Calculated properties

Hf2N2S in P-3m1, at 6 GPa by OFR2 -> V/N 13.5 Å³ per atom
Br3ClH3I2Y3 in Cm, no. 8, on the lattice of Ac3H3I2ClBr3 by HISS+SOC -> calculated E_gap 4.58 eV
CaLa2O6Sn in R3, no. 146 by PBEsol -> V/N 14.4 Å³ per atom
NbPt3 in P63/mmc, no. 194 by r2SCAN -> ρ_calc 17.99 g/cc, ⟨dNN⟩ 2.759 Å, length of lattice vector a 5.569 Å, c-axis lattice parameter 4.663 Å, mean separation ⟨d⟩ between niobium and its 12 closest neighbors 2.803 Å
Al3Co4Ni2Pt2Si in Fmm2, no. 42 by r2SCAN (remark: doubtful: the cell isn't fully relaxed) -> V/N 13.9 Å³ per atom
wurtzite ZnTe in P63mc, -0.75% biaxial strain in the (10-10) plane by r2SCAN -> c-axis lattice parameter 7.047 Å, ρ_calc 5.659 g/cc, ⟨dNN⟩ 2.638 Å, distance from tellurium to the closest atom in its first coordination shell 2.638 Å, distance from Te to its farthest first-shell neighbor 2.644 Å, relative change in the (10-10) interplanar spacing 0.551 %; vs experimental value: unstrained ZnTe (F-43m): density = 5.636 g/cm³ (300 K); unstrained ZnTe (hexagonal high-temperature form, P63mc): a = 4.31, c = 7.09 Å (high-temperature form, above 430 C)
MoTe4Zr in Pmmn, no. 59 by HSE06 -> calculated E_gap 0.00 eV
Cl5Cs2OTa in I4mm, no. 107 by PBEsol -> calculated Eg (direct) 2.773 eV
Br3ClV in Pmn21, no. 31 by r2SCAN+D3(BJ) -> distance from V to its farthest first-shell neighbor 2.282 Å
ordered Sn0.5Ge2.5N4 in F-43m, no. 216, +0.8% biaxial strain in the (001) plane by r2SCAN -> frequency of the lowest Γ-point optical mode (negative values denote imaginary frequencies) 147.6 cm⁻¹, mean κ_lat (T = 300 K) 29.20 W/m-K, κ_lat ⊥ c at room temperature 27.95 W/m-K, average κL at room temperature (isotopically pure) 30.57 W/m-K
Nb2W2TiC5 in P3m1 by OFR2 -> density of electronic states g(E) within roughly 0.2 eV on either side of the Fermi level 0.499 states/eV per atom
Mg2SnPbS2Se2 in Cm, -1% uniaxial strain along [001] by r2SCAN -> V/N 23.1 Å³ per atom
AgCuHf4 in P4/mmm, no. 123 by SevenNet-0 (machine-learned potential) -> frequency of the lowest Γ-point optical mode (negative values denote imaginary frequencies) 44.84 cm⁻¹
Lu2MoO6 in I-42m, no. 121 by PET-OMat-S (machine-learned potential) -> elastic stiffness constant C44 48.98 GPa, VRH Poisson's ratio 0.326, polycrystalline longitudinal sound velocity 5.248 km/s, vt (polycrystal) 2.667 km/s, Debye temperature from elastic constants 373.3 K
CN3Ta3V in P3m1, no. 156 by PBEsol -> density of electronic states g(E) within roughly 0.2 eV on either side of the Fermi level 0.422 states/eV per atom, Hill shear modulus 223.6 GPa, modulus of elasticity (Hill average) 549.9 GPa, elastic stiffness constant C11 620.1 GPa, elastic stiffness constant C12 206.5 GPa, elastic stiffness constant C13 144.1 GPa
CrB-type zirconium monosilicide by PBEsol (remark: without LO-TO splitting) -> highest optical phonon frequency at Γ 406 cm⁻¹
LaCoPoO6 in P312, +1.5% biaxial strain in the (0001) plane by r2SCAN -> εs 16.1
ordered Hf0.25Zr0.75Br2 in R3m, no. 160, on the lattice of HfZr3Cl8 by rev-vdW-DF2 -> calculated Eg (direct) 0.387 eV
NiTa2V in P4/mmm, no. 123 by HSE06 -> density of electronic states g(E) within roughly 0.2 eV on either side of the Fermi level 0.739 states/eV per atom, average Fermi velocity 4.213 10⁵ m/s, Hill shear modulus 60.85 GPa, modulus of elasticity (Hill average) 166.8 GPa, elastic stiffness constant C11 311.7 GPa, elastic stiffness constant C12 206.1 GPa
Cl6CsV in R-3, no. 148 by AM05 -> V/N 30.8 Å³ per atom
sodium nickel dioxide (NaNiO2) in P21/c, no. 14 by HSE12s -> calculated E_gap 2.48 eV
InAsO4 in I41/amd by HSE06 (remark: without LO-TO splitting) -> highest optical phonon frequency at Γ 914 cm⁻¹
Sn2SSeTe2 in P3m1 by HSE06+D3(BJ) -> compression modulus 41 GPa
CaGeIr2Si in I4mm, no. 107 by PET-OMat-S (machine-learned potential) -> V/N 17.6 Å³ per atom
Ag2Ga4HgSm2Zn in C222, no. 21 by PET-OMat-S (machine-learned potential) (remark: without LO-TO splitting) -> highest optical phonon frequency at Γ 245 cm⁻¹
NaRhSe2 in P-3m1 by PBEsol -> V/N 20.2 Å³ per atom
half-Heusler MgNiSb by r2SCAN -> ρ_calc 6.193 g/cc, ⟨dNN⟩ 2.612 Å, length of lattice vector a 6.033 Å, ⟨d⟩ from the Mg site to its 4 NNs 2.612 Å; vs experimental value: a = 6.04 Å
AlN7Sc6 in Immm, no. 71 by r2SCAN -> calculated Eg (direct) 0.836 eV
europium digermanide (EuGe2) in I4/mmm, no. 139 by PBEsol -> density of electronic states g(E) within roughly 0.2 eV on either side of the Fermi level 1.599 states/eV per atom, average Fermi velocity 1.842 10⁵ m/s, near-EF spin polarization 68.60 %, largest local magnetic moment (spin contribution) 6.626 μB
Mo3N4Zr3 in R32, no. 155 by PBEsol -> density of electronic states g(E) within roughly 0.2 eV on either side of the Fermi level 0.514 states/eV per atom, Hill shear modulus 124.9 GPa, modulus of elasticity (Hill average) 324.0 GPa, elastic stiffness constant C11 428.4 GPa, elastic stiffness constant C12 150.4 GPa, elastic stiffness constant C13 209.1 GPa
BePPb2Sb3Zn in P1, no. 1 by r2SCAN+SOC -> density of electronic states g(E) within roughly 0.2 eV on either side of the Fermi level 0.104 states/eV per atom
MgSi5 in P-6m2 by HSE06 (remark: without LO-TO splitting) -> highest optical phonon frequency at Γ 305 cm⁻¹